{"compound": "Ti2AlN", "space_group": "P63/mmc", "system": "Co_{Ti} center", "method": "r2SCAN", "q_Bader(Co) [e]": -0.15, "μ(Co) [μB]": 1.63, "V_rel [Å³]": -3.2, "minimum Co-N distance [angstrom]": 2.19, "minimum Co-Al distance [angstrom]": 2.66}